PBEsol+D3(BJ) predicts that Na5HBr3F (Cm) (remark: doubtful) has a hole conductivity effective mass (directional harmonic mean) of 3.863 mₑ.
DFT-r2SCAN predicts that BiNi2 (Fd-3m) has an E_f of 0.3 eV per atom.
DFT-HSE06 gives BiCaO2Cl (Cmcm) a calculated direct gap Eg,dir of 4.836 eV.
DFT (LDA) gives NiO (R-3m) a largest single-site spin moment (m_max) of 1.199 μ_B. As measured, NiO (R-3m) has an ordered moment of 1.8 μB (NaCl type, rhombohedrally distorted, for Ni).